DFT results

formula; system; theory; remark; ΔEB(Al 2p3/2) relative to the substrate line [eV]
bare α-Al2O3(0001); "surface Al atom (bonded to 3 O, and to N of the adsorbate; 0.3 Å above the adsorbate-free surface's top heavy atom; one of 3 alike) beside intact adsorbed W(NtBu)2(NMe2)2, coverage 0.73 per nm²"; HSE06 ΔSCF on r2SCAN+rVV10 geometries; its lab check passed, but had no case like this; -0.44